Computed values

lanthanum replacing hafnium paired with a vacancy of oxygen at the 180-degree domain wall on (100) in polar orthorhombic (Pca21) Hf0.5Zr0.5O2, with the tetragonal pattern reversed and the polar layers in register, cations ordered in planes that alternate along c, charge +1, defect at (0, 0, 0) and (0.25, -0.25, -0.25) of the non-polar parent's cell, 3-fold O site, one defect per 51 Å² of wall by r2SCAN+rVV10 (remark: the defect changes its form as the wall passes) -> shortest bond of La (at its best place at the wall) 2.19 Å, Bader charge of La (at its best place at the wall) 2.12 e, shortest bond of La (in its preferred domain) 2.18 Å, Bader charge of La (in its preferred domain) 2.12 e